crystal & system & theory & remark & reaction threshold energy from thermochemistry at 0 K [eV] \\
\hline
gas-phase ion-pair formation e⁻ + CHCl=CHCl → CHCl⁺ + CHCl⁻ + e⁻ & parent molecule: (Z)-1,2-dichloroethylene & ωB97M-V//ωB97X-D3(BJ) & not checked against measurements & 14.46 \\
the gas-phase dissociative ionization e⁻ + tBuSH → (CH3)2CSH⁺ + CH3 + 2 e⁻ & parent molecule: tert-butanethiol & r2SCAN-D4//ωB97X-D3(BJ) & not checked against measurements & 9.58 \\
gas-phase dissociative electron attachment e⁻ + LaCl2(SMe) → LaCl2 + SMe⁻ & - & ωB97M-V//ωB97X-D3(BJ) & not checked against measurements & 2.00 \\
gas-phase ion-pair formation e⁻ + InCl2(NMe2) → InCl2⁻ + NMe2⁺ + e⁻ & - & B2GP-PLYP-D3(BJ)//ωB97X-D3(BJ) & not checked against measurements; a ground state's spin is unsure; the ion is taken intact, though it has a lower isomer & 7.87 \\
the gas-phase dissociative ionization e⁻ + AlMe(vinyl) → AlMe⁺ + C2H3 + 2 e⁻ & - & PBE0-D3(BJ)//ωB97X-D3(BJ) & not checked against measurements & 9.96 \\
the gas-phase dissociative electron attachment e⁻ + pyrrolidine → NC4H8 + H⁻ & - & PBE0-D3(BJ)//ωB97X-D3(BJ) & not checked against measurements & 3.08 \\
gas-phase dissociative electron attachment e⁻ + BeMe2 → BeMe⁻ + CH3 & - & PBE0-D3(BJ)//ωB97X-D3(BJ) & not checked against measurements & 3.36 \\
gas-phase EI fragmentation SO(OH) + e⁻ → [S(OH)]⁺ + O + 2e⁻ & - & r2SCAN-D4//ωB97X-D3(BJ) & not checked against measurements & 14.46 \\
gas-phase dissociative ionization e⁻ + Ru(allyl)Br(CO)3 → RuBr(CO)3⁺ + allyl + 2 e⁻ & - & B2GP-PLYP-D3(BJ)//ωB97X-D3(BJ) & not checked against measurements & 10.84 \\
gas-phase ion-pair formation e⁻ + Sr(C5Me5) → Sr⁺ + C5Me5⁻ + e⁻ & - & B2GP-PLYP-D3(BJ)//ωB97X-D3(BJ) & not checked against measurements & 7.05 \\
the gas-phase ion-pair formation e⁻ + InMe2(nBu) → InMe2⁻ + nBu⁺ (rearranged) + e⁻ & - & ωB97M-V//ωB97X-D3(BJ) & not checked against measurements & 8.29 \\
gas-phase dissociative ionization e⁻ + CF3OCF=CF2 → CF2CFO⁺ + CF3 + 2 e⁻ & parent molecule: perfluoro(methyl vinyl ether) & ωB97M-V//ωB97X-D3(BJ) & - & 11.93 \\
gas-phase dissociative electron attachment e⁻ + CuCp(PMe3) → CuCp⁻ + PMe3 & - & B2GP-PLYP-D3(BJ)//ωB97X-D3(BJ) & not checked against measurements; a structure keeps a stray imaginary mode & 1.64 \\
gas-phase dissociative electron attachment e⁻ + SiEt(NMe2)3 → SiEt(NMe2)2⁻ + NMe2 & - & r2SCAN-D4//ωB97X-D3(BJ) & not checked against measurements & 2.94 \\
the gas-phase dissociative ionization e⁻ + Zr(NMe2)2(OH) → Zr(NMe2)(OH)⁺ + NMe2 + 2 e⁻ & - & PBE0-D3(BJ)//ωB97X-D3(BJ) & not checked against measurements & 9.49 \\
gas-phase EI fragmentation pathway Si$_5$H$_{12}$ + e⁻ → [Si(SiH$_3$)$_3$]⁺ + SiH$_3$ + 2e⁻ & - & r2SCAN-D4//ωB97X-D3(BJ) & not checked against measurements & 10.30 \\
gas-phase dissociative ionization e⁻ + HfF2(NMe2) → HfF(NMe2)⁺ + F + 2 e⁻ & - & B2GP-PLYP-D3(BJ)//ωB97X-D3(BJ) & not checked against measurements & 13.19 \\
the gas-phase dissociative ionization e⁻ + SiMe2(nBu) → SiMe(nBu) + CH3⁺ + 2 e⁻ & - & PBE0-D3(BJ)//ωB97X-D3(BJ) & not checked against measurements & 12.83 \\
electron-induced heterolytic cleavage CFClI$_2$ → CFClI⁺ + I⁻ in the gas phase & - & PBE0-D3(BJ)//ωB97X-D3(BJ) & not checked against measurements & 6.72 \\
the gas-phase dissociative ionization e⁻ + [LiBr]2 → LiBr⁺ + LiBr + 2 e⁻ & - & CCSD(T)//ωB97X-D3(BJ) & not checked against measurements & 11.04 \\
the gas-phase dissociative electron attachment e⁻ + SF2Cl → SF2 + Cl⁻ & - & r2SCAN-D4//ωB97X-D3(BJ) & not checked against measurements & -1.99 \\
gas-phase dissociative electron attachment e⁻ + PhCHO → Ph⁻ + HCO & parent molecule: benzaldehyde & ωB97M-V//ωB97X-D3(BJ) & not checked against measurements & 3.10 \\
dissociative electron attachment to gas-phase CF$_3$CH=CHF forming CHFCHCF$_2$⁻ + F & parent molecule: (E)-1,3,3,3-tetrafluoropropene & ωB97M-V//ωB97X-D3(BJ) & not checked against measurements & 4.11 \\
gas-phase dissociative ionization e⁻ + AcOEt → CH3CHOC(O)CH3⁺ + H + 2 e⁻ & parent molecule: ethyl acetate & r2SCAN-D4//ωB97X-D3(BJ) & - & 10.61 \\
gas-phase dissociative electron attachment e⁻ + BEtCl2 → BEtCl⁻ + Cl & - & CCSD(T)//ωB97X-D3(BJ) & not checked against measurements & 4.42 \\
electron attachment to an isolated MoF$_4$(OH) molecule with dissociation into neutral MoF$_4$ and the OH⁻ anion & - & r2SCAN-D4//ωB97X-D3(BJ) & not checked against measurements & 1.98 \\
electron-induced heterolytic cleavage PI$_3$ → PI$_2$⁺ + I⁻ in the gas phase & - & ωB97M-V//ωB97X-D3(BJ) & not checked against measurements & 7.01 \\
gas-phase dissociative ionization e⁻ + ZrCp(OH) → Zr(OH) + Cp⁺ + 2 e⁻ & - & PBE0-D3(BJ)//ωB97X-D3(BJ) & not checked against measurements & 12.98 \\
gas-phase dissociative electron attachment e⁻ + InMe(NEtMe) → In(NEtMe)⁻ + CH3 & - & ωB97M-V//ωB97X-D3(BJ) & not checked against measurements & 0.73 \\
the gas-phase dissociative electron attachment e⁻ + i-C3F7OCH3 → (CF3)2CFOCH2⁻ (rearranged) + H & parent molecule: heptafluoroisopropyl methyl ether & PBE0-D3(BJ)//ωB97X-D3(BJ) & not checked against measurements & 1.50 \\
electron ionization of gaseous RhH(CO)$_3$ with neutral loss of RhH(CO)$_2$ to leave CO⁺ and 2 free electrons & - & PBE0-D3(BJ)//ωB97X-D3(BJ) & not checked against measurements & 15.56 \\
the gas-phase dissociative electron attachment e⁻ + SiF(NH2) → SiF⁻ + NH2 & - & r2SCAN-D4//ωB97X-D3(BJ) & not checked against measurements & 3.44 \\